Task: estimate the r2SCAN result for a chromium dopant on a scandium site (CrSc) in cubic Al3Sc (space group Pm-3m, No. 221) (remark: not checked against measurements).
Answer: formation energy above that of the most favorable Cr site, at the Al-rich extreme where the formation energy of a native defect falls to zero 0.00 eV, formation energy above that of the most favorable Cr site, at the Sc-rich extreme where the formation energy of a native defect falls to zero 2.12 eV and formation energy above that of the most favorable Cr site, for chemical potentials at the middle of their allowed range 0.39 eV